First-principles data

a-SiO2 functionalized with OH at 4.1 groups/nm², C atom (in a molecule with no bond to the surface; bonded to 3 H and C; C-C 1.52 Å; one of 2 alike) of intact adsorbed Zr(NEtMe)4, surface concentration Γ = 0.69 nm⁻² by r²SCAN ΔSCF on r²SCAN+rVV10 geometries (remark: its lab check passed, but had no case like this; one small patch, and a learned potential made the glass; the surface is metastable, as it has a lower form; at best metastable, as a reacted form is lower) => carbon 1s ionisation energy referred to the adsorbate-free surface's vacuum level after calibration against a single measured line 290.10 eV